{"formula": "isolated neutral H–V diatomic system", "case": "lowest-energy state found, with respect to the isolated atoms", "xc": "scalar-relativistic ωB97M-V", "remark": "not checked against measurements", "interaction energy at a separation of 0.6 Å [eV]": 37.07, "interaction energy at a separation of 0.7 Å [eV]": 21.74, "interaction energy at a separation of 0.8 Å [eV]": 13.06, "interaction energy at a separation of 0.9 Å [eV]": 7.510, "interaction energy at a separation of 1 Å [eV]": 3.852, "interaction energy at a separation of 1.1 Å [eV]": 1.393}
{"formula": "isolated neutral Ag–Sn diatomic system", "case": "lowest-energy state found, with respect to the isolated atoms", "xc": "scalar-relativistic LDA", "remark": "not checked against measurements", "interaction energy at a separation of 0.35 Å [eV]": 8910.8, "interaction energy at a separation of 0.4 Å [eV]": 6153.2, "interaction energy at a separation of 0.45 Å [eV]": 4450.9, "interaction energy at a separation of 0.5 Å [eV]": 3315.6, "interaction energy at a separation of 0.6 Å [eV]": 1885.0, "interaction energy at a separation of 0.7 Å [eV]": 1080.3}
{"formula": "isolated neutral Na–Te diatomic system", "case": "lowest-energy state found, with respect to the isolated atoms", "xc": "scalar-relativistic ωB97M-V", "remark": "not checked against measurements", "interaction energy at a separation of 1.3 Å [eV]": 28.12, "interaction energy at a separation of 1.4 Å [eV]": 19.32, "interaction energy at a separation of 1.5 Å [eV]": 13.35, "interaction energy at a separation of 1.6 Å [eV]": 9.142, "interaction energy at a separation of 1.8 Å [eV]": 3.832, "interaction energy at a separation of 2 Å [eV]": 0.959}
{"formula": "isolated neutral H–Hg diatomic system", "case": "lowest-energy state found, with respect to the isolated atoms", "xc": "scalar-relativistic LDA", "remark": "not checked against measurements", "interaction energy at a separation of 0.07 Å [eV]": 8614.0, "interaction energy at a separation of 0.1 Å [eV]": 4900.0, "interaction energy at a separation of 0.125 Å [eV]": 3344.1, "interaction energy at a separation of 0.15 Å [eV]": 2384.0, "interaction energy at a separation of 0.2 Å [eV]": 1324.8, "interaction energy at a separation of 0.25 Å [eV]": 813.8}
{"formula": "an isolated pair of neutral Cr and W atoms", "case": "lowest electronic state found, relative to the separate atoms", "xc": "scalar-relativistic MP2", "remark": "not checked against measurements; lacks spin-orbit coupling, which matters here; far from CCSD(T), as second order isn't enough", "interaction energy at a separation of 1.4 Å [eV]": -0.029, "interaction energy at a separation of 1.5 Å [eV]": -7.813}
{"formula": "isolated neutral C–Pb diatomic system", "case": "lowest-energy state found, with respect to the isolated atoms", "xc": "scalar-relativistic PBE0", "remark": "not checked against measurements", "interaction energy at a separation of 0.2 Å [eV]": 7784.8, "interaction energy at a separation of 0.25 Å [eV]": 4848.9, "interaction energy at a separation of 0.3 Å [eV]": 3179.8, "interaction energy at a separation of 0.35 Å [eV]": 2153.1, "interaction energy at a separation of 0.4 Å [eV]": 1511.1, "interaction energy at a separation of 0.45 Å [eV]": 1093.8}
{"formula": "isolated neutral Fe–Te diatomic system", "case": "lowest-energy state found, with respect to the isolated atoms", "xc": "scalar-relativistic MP2", "remark": "not checked against measurements", "interaction energy at a separation of 0.3 Å [eV]": 8468.2, "interaction energy at a separation of 0.35 Å [eV]": 5723.8, "interaction energy at a separation of 0.4 Å [eV]": 4004.8, "interaction energy at a separation of 0.45 Å [eV]": 2891.6, "interaction energy at a separation of 0.5 Å [eV]": 2083.6, "interaction energy at a separation of 0.6 Å [eV]": 1113.0}
{"formula": "isolated neutral Pd–Ta diatomic system", "case": "lowest-energy state found, with respect to the isolated atoms", "xc": "scalar-relativistic CCSD(T)", "remark": "not checked against measurements", "interaction energy at a separation of 0.9 Å [eV]": 382.7, "interaction energy at a separation of 1 Å [eV]": 229.6}